DFT results

With HISS, we obtain for hexagonal C2 Ga1 Ge1 Hf4 (11-20) (P-6m2, #187) (6.5-Å-thick slab) a theoretical band gap of 0.0 eV.
Calculations on orthorhombic Ag1 Hg2 In1 S2 Se2 (Fmm2, #42) with mBEEF yield a theoretical band gap of 0.2 eV.
When bulk Cu2O (cubic, Pn-3m) is measured, the band gap is 2.17 eV (298 K). Calculations on a (311)-oriented surface of cuprite (Cu2O) (5.1-Å-thick slab) with vdW-DF yield a theoretical band gap of 0.8 eV.
With rVV10, we obtain for rhombohedral Hf1 S6 V1 Zr1 (R3, #146) a theoretical band gap of 0.0 eV.
Calculations on a (001) film of Al1 Ge2 La1 (around 7 Å in thickness, indices relative to the ordered structure's axes) with HSE06 yield a theoretical band gap of 0.0 eV.
Calculations on hexagonal Cu1 Mg3 Si2 Y3 (10-10) (P-62m, #189) (18.5-Å-thick slab) with HSE06 yield a theoretical band gap of 0.0 eV.
With HSE06, we obtain for orthorhombic Lu2 S2 Te1 (010) (Immm, #71) (7.8-Å-thick slab) a theoretical band gap of 2.8 eV.
With r2SCAN, we obtain for CeRu2CP (Cmcm) a theoretical band gap of 0.0 eV.